Computed values

PBEsol predicts that the (010) surface of Sc2Mn2Ga2C (C2/m) (6.6 Å film) has a WF of 3.71 eV.
AM05 gives the neutral selenium vacancy (VSe) (site 1 of 2) in MnSe (#166) (in the selenium-rich limit, using a cell of 24 atoms) (remark: not the ground state; doubtful: it includes the strain energy of another functional's geometry) a formation enthalpy of 2.87 eV.
PBEsol gives sulfur substituting for oxygen (SO) in Fe₃AuO (#63) (sublattice concentration 1/6) a ΔE_sub of 1.62 eV.
LDA gives Zr2WCrMo2 (C2/m) (remark: doubtful: it includes the strain energy of another functional's geometry) a mixing energy relative to Zr₂WMo₃ and Zr₂WCr₃ in the R3̄m structure of 9.052 meV per atom.
HISS gives a (010)-oriented Sr₄SbBr₅ surface (#12) (t_film = 4.6 Å) an electron affinity χ of 2.35 eV.
r²SCAN+rVV10 predicts that SrOsO₃ (#12) has a ΔHf of -2.00 eV atom⁻¹.
MACE-MPA-0 (machine-learned potential) gives BaZnAlSi₂ (#119) (remark: doubtful: it relaxed to a cell whose proportions differ from the given one's by over 8%) an elastic modulus C44 of 40.43 GPa, a Poisson's ratio (Voigt–Reuss–Hill average) of 0.262, a speed of sound (longitudinal, polycrystalline) of 4.451 km/s, a shear sound speed (polycrystalline) of 2.530 km/s and a Debye temperature ΘD from the average sound velocity of 300.0 K.
DD-RSH-CAM gives neutral antisite tin on the tellurium sublattice (SnTe) (next to 2 Ca, 3 Sn and 1 Sr) in SrCaSn₂Te₄ (#10) (supercell size: 32 atoms) (remark: doubtful: the moment doesn't fit the electron count, so bands are partly filled on this k-mesh) a calculated largest gap near EF of 1.045 eV, a calculated ε(lowest unoccupied) − ε(highest occupied) of 0.000 eV, a total spin magnetic moment of the cell of 1 μ_B and a highest spin moment of any atom of 0.245 μ_B.
PBEsol gives cesium substituting for potassium (CsK) in K₂SiP₂ (#72) (sublattice concentration 1/12) a calculated largest gap near EF of 1.151 eV and a calculated ε(lowest unoccupied) − ε(highest occupied) of 1.151 eV.
r2SCAN predicts that Fe₃RuGa₂ (#1) has a cell volume per atom of 13.0 Å^3/atom.
r²SCAN+rVV10 gives a (100)-oriented Al₅P₄Sb surface (#82) (t_film = 4.4 Å) an ionization energy of 5.27 eV.
HSE06 gives P substituting for Se (site 3 of 5) in Cd7ZnSe5Te3 (P3m1) (1 in 15) a ΔE_sub of 2.39 eV.
r2SCAN gives the (001) surface of Rb2SrSnTe4 (I-42m) (19.9 Å film) an electron affinity χ of 4.12 eV.
r2SCAN gives the neutral hafnium vacancy (VHf) in HfZr₂N₃ (#187) (supercell size: 48 atoms) a mean density of states in a window of roughly ±0.4 eV centred on EF of 0.251 states/eV per atom.
SevenNet-0 (machine-learned potential) predicts that Sc₆PtSeS (#174) has a ΔHf of -1.08 eV atom⁻¹.
r2SCAN gives In substituting for Mn in cubic perovskite TlMnCl3 (Pm-3m) (1 in 6) a length of lattice vector a of 5.062 Å, a mean dopant–neighbour distance over the 6 closest atoms of 2.662 Å and a ΔV/V (per-atom volumes) of 3.579 %.